Simulation summary

Calculations on an O atom (bonded to 2 Ga and 1 Zn; 2.54 Å from the defect) at an O vacancy holding one H (charge +1; as H on metal; the missing O was bonded to 1 In, 1 Ga and 1 Zn; nearest metals Ga at 2.0 Å, In at 2.1 Å, Zn at 2.7 Å, In at 3.1 Å and Ga at 3.4 Å) in amorphous InGaZnO4 (cooled at 270 K/ps) with HSE06 on r2SCAN geometries (remark: such values missed their lab check; a learned potential made the glass) yield a C_Q(¹⁷O) of 5.94 MHz.